Computed values

compound & space group & theory & remark & result \\
\hline
FePtNi & C2 & EAM (force field) & - & lowest optical phonon frequency at Γ (imaginary shown as negative) 71.19 cm⁻¹ \\
ordered In0.5Al0.5S & C2 & PET-OMat-S (machine-learned potential) & doubtful: it relaxed to a cell whose proportions differ from the given one's by over 8% & lowest optical phonon frequency at Γ (imaginary shown as negative) 24.38 cm⁻¹ \\
MgZrRhIn & F-43m & DFT-PBEsol & - & lowest optical phonon frequency at Γ (imaginary shown as negative) 144.2 cm⁻¹; signed birefringence (nε − nω) 0.000 \\
La2Y2Ge2O & I4/mmm & DFT-PBEsol & - & lowest optical phonon frequency at Γ (imaginary shown as negative) 78.17 cm⁻¹ \\
SrSiAs2O8 & C2/m & DFT-PBEsol & - & lowest optical phonon frequency at Γ (imaginary shown as negative) 34.35 cm⁻¹ \\
HfH2Se2 & C2/m & DFT-PBEsol & doubtful: it relaxed to a cell whose proportions differ from the given one's by over 8% & lowest optical phonon frequency at Γ (imaginary shown as negative) 48.81 cm⁻¹ \\
In4AlAs2Sb3 & Imm2 & DFT-PBEsol & - & lowest optical phonon frequency at Γ (imaginary shown as negative) 31.86 cm⁻¹ \\
V2Pd3 & I4/mmm & MEAM (force field) & - & lowest optical phonon frequency at Γ (imaginary shown as negative) 100.9 cm⁻¹ \\